DFT results

r2SCAN+rVV10 run on CoCp(CO)2 adsorbed on 4H-SiC(0001), with one H on each top Si atom, coverage 1.02 per nm², intact finished: minimum nonbonded O(ads)···H(surf) distance = 2.75 Å, largest Co-C bond length change, adsorbed minus free molecule = 0.031 Å, largest change in C–C bond distance upon adsorption = -0.018 Å